Calculated properties

r²SCAN run on La8Ir3PdAu4 (#166) finished: electrons per atom (filled shells, Pd 4d) = 9.2, band centre from the Fermi level (filled shells, Pd 4d) = -3.58 eV, electrons per atom (filled shells, Au 5d) = 9.6, band centre from the Fermi level (filled shells, Au 5d) = -4.99 eV
r²SCAN run on Ca2Pd5In (#139) finished: quadrupole coupling size (In) = 36.1 MHz, highest NQR line (In) = 6.02 MHz
r²SCAN run on low-temperature argyrodite Li6AsS5I finished: field gradient Vzz (As) = 0.56 ×10²¹ V/m², field gradient's asymmetry (As) = 0.51, quadrupole coupling size (As) = 4.19 MHz, highest NQR line (As) = 2.18 MHz, field gradient Vzz (I) = 2.29 ×10²¹ V/m², field gradient's asymmetry (I) = 0.78
r²SCAN run on La4YGa5 (#123) finished: energy of formation = -0.6 eV per atom
r²SCAN run on La4Pt2Au3 (#164) finished: calculated band gap = 0.0 eV
r²SCAN run on Sc2IrPt (Fm-3m) finished: reflectance (450 nm) = 24 %, reflectance (550 nm) = 48 %, reflectance (633 nm) = 66 %, reflectance (650 nm) = 68 %
r²SCAN shifted to the HSE06 gap run on Na2ReN3 (#36) finished: refractive index at 589 nm (along a) = 2.42, refractive index at 589 nm (along b) = 2.36, refractive index at 589 nm (along c) = 2.29
HSE06 run on C11H11NO3 (#2) finished: calculated least direct gap = 3.31 eV, calculated band gap with spin-orbit coupling = 3.29 eV
r²SCAN run on Ba2Ca2Mg (#139) (remark: metallic, and in good metals electrons carry most of the heat) finished: bulk over shear modulus = 1.63, longitudinal sound speed = 3.17 km/s, transverse sound speed = 1.84 km/s, mean sound speed = 2.04 km/s, Debye temperature = 168 K, minimum lattice thermal conductivity = 0.29 W/(m K)
r²SCAN+U run on Li2UO3 (#65) finished: sizes of spin moments (with spin-orbit coupling, U) = 1.57 μB
r²SCAN run on WRu2Ir (#63), 99Ru Mössbauer spectrum finished: isomer shift against Ru metal (Ru) = -0.02 mm/s, quadrupole coupling (Ru) = -0.32 mm/s, field gradient Vzz (Ru) = -4.11 ×10²¹ V/m², field gradient's asymmetry (Ru) = 0.03
r²SCAN shifted to the HSE06 gap run on Na2LiMgH5 (#36) finished: refractive index at 589 nm (along a) = 1.80, refractive index at 589 nm (along b) = 1.79, refractive index at 589 nm (along c) = 1.81
r²SCAN run on TlNpF5 (#71) finished: net moment = 0.0 μB per atom
HSE06 run on Rb2NaMgCl5 (#36) finished: calculated least direct gap = 5.88 eV, calculated band gap with spin-orbit coupling = 5.88 eV
r²SCAN run on Ti2RuPt5 (#55) finished: shear modulus = 138 GPa, Young's modulus = 353 GPa, Poisson ratio = 0.28, density = 16.4 g/cm³, hydrostatic bulk modulus = 263 GPa, universal anisotropy index = 0.25
r²SCAN+rVV10 shifted to the HSE06 gap run on CsTmCoS3 (#63) finished: refractive index at 589 nm (along a) = 2.42, refractive index at 589 nm (along b) = 2.13, refractive index at 589 nm (along c) = 2.50
r²SCAN run on LaTi2Sn (Cmcm), 119Sn Mössbauer spectrum finished: isomer shift against CaSnO3 or SnO2 (Sn) = 1.82 mm/s, quadrupole splitting (Sn) = -0.48 mm/s, field gradient Vzz (Sn) = 5.76 ×10²¹ V/m², field gradient's asymmetry (Sn) = 0.07
r²SCAN run on Sc4GaAsTe2 (P2/m) finished: states at the Fermi level = 0.27 per eV per atom
r²SCAN run on NiRh3Zn2 (#65) finished: volume = 13 Å³ per atom
r²SCAN shifted to the HSE06 gap run on Tb2O(SeO3)2 (#138) (remark: 4f levels left out) finished: onset of direct absorption at 1 per μm = 4.93 eV, calculated onset above band gap = 0.30 eV, onset of direct absorption at 10 per μm = 5.94 eV, direct absorption at 589 nm = 0.00 per μm, efficiency of an ideal solar cell 0.5 μm thick by direct absorption = 0.0 %
r²SCAN run on CaRuO4F (C2/m) finished: net moment = 0.0 μB per atom
r²SCAN run on WPd2Pt2 (C2/m) finished: elastic constant (C11) = 407 GPa, elastic constant (C12) = 232 GPa, elastic constant (C13) = 173 GPa, elastic constant (C22) = 368 GPa, elastic constant (C23) = 208 GPa, elastic constant (C33) = 370 GPa
r²SCAN run on HfZnAl (#194) finished: mean Bader basin volume (Hf) = 16.1 Å³, mean Bader basin volume (Zn) = 20.5 Å³, mean Bader basin volume (Al) = 14.1 Å³
r²SCAN run on ordered Hf0.25Zr0.75Sb (#146) finished: energy of formation = -0.8 eV per atom
r²SCAN run on Ba3Si4P6 (#11) finished: mean electron mass = 0.43 electron masses
r²SCAN+rVV10 run on Ba4InO (#63) finished: quadrupole coupling size (O) = 0.507 MHz, highest NQR line (O) = 0.149 MHz
r²SCAN run on La2PdSn4 (#38) finished: nearest neighbours (Pd–Sn) = 2.61 Å, nearest neighbours (Sn–Sn) = 2.90 Å, nearest neighbours (La–Sn) = 3.35 Å
HSE06 run on ordered SiSe1.5S0.5 (#8) finished: calculated band gap = 2.9 eV
HSE06 run on C3H5N3S (#14) finished: calculated least direct gap = 4.46 eV, calculated band gap with spin-orbit coupling = 4.44 eV
r²SCAN+rVV10 run on K2Se5S4 (#1) finished: energy of formation = -0.4 eV per atom
r²SCAN+rVV10 run on Rb3Ce2YS6 (#12) finished: magnetisation = 0.068 T
r²SCAN+rVV10 run on Na2LiBiI6 (#146) finished: calculated band gap = 3.3 eV